Q: What does r2SCAN give for FeB-type zirconium monosilicide?
A: The elastic shear modulus is 99 GPa and the Young's modulus is 243 GPa.

Task: estimate the r2SCAN result for LiFeRhSi3 in P-3m1.
Answer: max. atomic moment 0.80 Bohr magnetons, magnetic polarization J 0.00 T, modulus of the electron spin polarization P(E$_{F}$) 0.00 % and E(lowest non-FM order) − E(FM) -5 meV per magnetic atom

Q: What does HSE06 give for ReIrGeSi$_{2}$ in Pbcn, no. 60?
A: The calculated E$_{g}$^dir is 0.80 eV.

Q: What does r2SCAN+rVV10 give for a (102) slab of copper antimony disulphide in C2/c, no. 15?
A: The surface energy is 0.4 J m⁻².

Task: estimate the r2SCAN result for the (0001) surface of Cs4Pt3S5 in R-3c.
Answer: IP 2.8 eV

Q: What does r2SCAN give for RhBi$_{3}$ in Im$\bar{3}$, no. 204?
A: The calculated bandgap is 0.0 eV.
As measured, RhBi3 (NiB3 type, orthorhombic, Pnma) has a band gap of 0 eV (a metal, no gap).

Task: estimate the r2SCAN result for Sn$_{5}$SeS$_{4}$ in Cmc2$_{1}$, no. 36.
Answer: heat of formation -0.5 eV atom⁻¹

Task: estimate the HSE06 result for α′-digallium trisulfide in Cc, no. 9.
Answer: calculated bandgap 3.0 eV
Experimentally, Ga2S3 (Cc) has an optical gap of 3.44 eV (α, monoclinic).